NpSe4Cl6 (space group P-1) by r²SCAN+rVV10 => m_e* at 20° from c 3.4 mₑ, electron m* at 19° relative to [111] 7.7 mₑ, electron m* at 4° relative to [1−10] 29 mₑ
LaBi3Se6 (space group P21/m) by r²SCAN+rVV10 => V_zz(La) -3.73 ×10²¹ V/m², EFG asymmetry parameter η at the La site 0.45, La NQCC (absolute value) 18.6 MHz, frequency of the uppermost La NQR line 3.89 MHz
KBaOsO4 (space group I4mm) by r²SCAN shifted to the HSE06 gap => n(0) 2.43, electronic part of the relative permittivity (ε_el) 5.90, 589 nm refractive index 2.81, birefringence Δn at long wavelengths 0.323, Δn at 589 nm 0.720, threshold energy for direct absorption of 1 per micrometer 2.53 eV
Sc7S (space group Cmcm) by r2SCAN => N_3d(E_F) of Sc in states/(eV·Sc atom) 0.74, N_3p(E_F) of S in states/(eV·S atom) 0.040
LaMgZn4 (space group P6/mmm) by r2SCAN => Mg NQCC (absolute value) 1.55 MHz, frequency of the uppermost Mg NQR line 0.466 MHz, V_zz(Zn) 3.03 ×10²¹ V/m², EFG asymmetry parameter η at the Zn site 0.00, Zn NQCC (absolute value) 8.93 MHz, frequency of the uppermost Zn NQR line 2.68 MHz
FeCo5 (space group C2/m) by r2SCAN => ΔE_f 0.00 eV atom⁻¹
Ba3Ag2In4 (space group C2/m) by r2SCAN => plasma energy 2.38 eV, root-mean-square Fermi velocity 3.19 ×10⁵ m/s, λ × ρ_0 32.7 ×10⁻¹⁶ Ω m², ω_p,min 1.88 eV, Drude plasma energy (maximum over directions) 2.81 eV, ρλ along the most favorable axis 24.9 ×10⁻¹⁶ Ω m²
PdAuAl (space group P-1) by r2SCAN => volume-normalised absorption cross-section of a small spherical particle in water over 400–700 nm 21 μm²/μm³, volume-normalised absorption cross-section of a small spherical particle in water over 700–1350 nm 4.6 μm²/μm³